DFT results

monoclinic HfO2, Ba_Hf-V_O associate, charge +1, spin 1/2, on the O site with 3 Hf at a mean 2.08 Å, about C1 symmetry, nucleus: Hf with 7 O at 2.06 to 2.25 Å, 3.39 Å from the atom with the most spin | HSE06 (remark: this charge is never the stable one; the isotropic part lacks core polarization) | isotropic component of the ¹⁷⁷Hf hyperfine tensor: -5.63 MHz | ¹⁷⁷Hf dipolar HFC A_dip (A∥ = A_iso + 2A_dip): -0.13 MHz